crystal; symmetry; theory; remark; result; measured
Li4MnSnW2O12; P1; r2SCAN+U; -; local magnetic moment on Mn 2.53 μB; -
Y2Zn2In; Cmmm; r2SCAN; -; E_form -0.51 eV atom⁻¹; -
Ca3MgZn; Cmcm; r2SCAN; -; E_form -0.09 eV atom⁻¹; -
C12H8Cl2O9Pb2S2; P-1; r2SCAN+rVV10; -; "electron effective mass at 10° from the normal to the ab plane 2.7 mₑ; electron effective mass me* (11° off the b-axis) 4.3 mₑ; effective mass of electrons at an angle of 9° to the normal of the (100) plane 27 mₑ"; -
La3HfSb5; P6_3/mcm; r2SCAN+rVV10; -; "second-order elastic constant C11 118 GPa; second-order elastic constant C12 45.7 GPa; second-order elastic constant C13 36.4 GPa; second-order elastic constant C33 122 GPa; second-order elastic constant C44 36.6 GPa"; -
V5Cr4Ir; P4/mmm; r2SCAN; -; "density of states at the Fermi level with spin-orbit coupling 0.63 per eV per atom; spin-orbit-corrected cohesive energy E_coh 4.48 eV atom⁻¹"; -
CaLa3Ru; Cm; r2SCAN; -; "Bader partial charge averaged over Ca sites 0.87 e; Bader partial charge averaged over La sites 0.39 e; Bader partial charge averaged over Ru sites -2.05 e"; -
La2MgZnTe5; Cmc21; r2SCAN+rVV10; -; "rate of change of the band gap with pressure -21.5 meV/GPa; theoretical V(dE_g/dV) 1.13 eV; theoretical logarithmic volume derivative of the minimum direct bandgap 0.84 eV; K 52.5 GPa"; -
LaIrSb; Pnma; r2SCAN; -; "number of electrons in occupied 5s states per Sb atom 1.5; occupied Sb 5s band center relative to the Fermi level -10.04 eV; number of electrons in occupied 5p states per Sb atom 3.4; occupied Sb 5p band center relative to the Fermi level -3.58 eV"; -
Rb6O2Se; P31m; HSE06; -; "theoretical direct gap Eg^dir 2.49 eV; bandgap calculated with spin–orbit coupling (SOC) 2.34 eV"; -
HoNiSn; Pnma; r2SCAN; -; "real part of the dielectric function at 633 nm 1.8; optical dielectric constant (imaginary part, 633 nm) 16"; -
Hf5Ti5Sn6; Amm2; r2SCAN; -; worst-axis resistivity scaling figure of merit ρ0 × λ 36.0 ×10⁻¹⁶ Ω m²; -
Mg2Al2Se3S2; P-3m1; r2SCAN with spin–orbit coupling; -; "spin-orbit-induced spin splitting in the valence band 0.00 meV; linear spin-splitting coefficient for holes 0.00 eV Å; conduction-band spin splitting Δc 0.00 meV; linear spin-splitting coefficient of the conduction band 0.00 eV Å"; -
Ce2(CN2)NBr; Cmmm; r2SCAN shifted to the HSE06 gap; -; "theoretical offset of the absorption onset above the band gap 0.04 eV; lowest photon energy with direct absorption coefficient α_dir ≥ 10 μm⁻¹ 2.21 eV; 589 nm absorption coefficient due to k-conserving transitions 6.0 per μm; limiting efficiency of a 0.5-micrometre-thick solar cell based on the direct absorption spectrum 22.5 %"; -
LiRaFeF6; P312; r2SCAN+U; -; magnitude of the spin contribution to the iron magnetic moment in the presence of SOC 4.09 μB; -
AgAsSe2; R-3m; r2SCAN; -; non-SOC r2SCAN band gap 0.11 eV; AgAsSe2 (rocksalt (B1), Fm-3m): band gap = 0.9 eV
AgHfO(PO4); C2/c; r2SCAN; -; "ΔE_hull 41 meV/atom; cohesive energy 5.90 eV atom⁻¹; density 6.29 g cm⁻³; formation energy with SOC -2.541 eV atom⁻¹"; -
Pt2Ag4Au3; C2/m; r2SCAN; -; "number of electrons in occupied 5d states per Pt atom 9.2; occupied Pt 5d band center relative to the Fermi level -2.42 eV; number of electrons in occupied 4d states per Ag atom 9.9; occupied Ag 4d band center relative to the Fermi level -4.52 eV; number of electrons in occupied 5d states per Au atom 9.8; occupied Au 5d band center relative to the Fermi level -4.25 eV"; -
Hf2AuIn; P4/mmm; r2SCAN; metallic, and in good metals electrons carry most of the heat; "Pugh ratio (K/G) 2.35; longitudinal sound velocity 3.78 km s⁻¹; shear wave velocity 1.97 km s⁻¹; average elastic wave velocity vm 2.20 km s⁻¹; Debye temperature 241 K; amorphous limit of the lattice thermal conductivity 0.58 W m⁻¹ K⁻¹"; -
ordered LaRh2In0.5Ga1.5; P-4m2; r2SCAN; -; "interband part of Im ε(ω) at a photon energy of 3 eV 12; interband part of Im ε(ω) at a photon energy of 5 eV 5.8"; -
NbV2MoTe8; Pmm2; r2SCAN+rVV10; -; E_form -0.41 eV atom⁻¹; -
GdHoCu2O2Se2; P4mm; r2SCAN; -; splitting between the top valence band and the next same-spin band 0.00 eV; -
LaPdSi2; Cmcm; r2SCAN; -; "unscreened Drude plasma energy 4.47 eV; minimum unscreened ħω_p over polarizations 3.42 eV; lowest plasmon excitation energy 15.11 eV; LSPR quality factor −ε′/ε″ (λ = 633 nm) 0.06; solar absorptance of an opaque sample 44 %; luminous transmittance T_lum for a 10 nm thin film 30 %"; -
MnTaNbO6; P21212; r2SCAN+U; -; "nearest-neighbour Nb–O distance 1.80 Å; nearest-neighbour Ta–O distance 1.82 Å; nearest-neighbour Mn–O distance 2.14 Å"; -